{"formula": "reaction Ru(tmm)* → Ru* + tmm* on Al/Ru-terminated RuAl(110)", "case": "tmm: trimethylenemethane", "xc": "rev-vdW-DF2", "length of the breaking Ru-C bond in the transition state [Å]": 2.64, "magnitude of the TS imaginary frequency with the slab atoms held fixed [cm⁻¹]": 162, "q_Bader(ads) at the TS [e]": -1.05, "ZPE correction to the forward barrier [eV]": 0.00}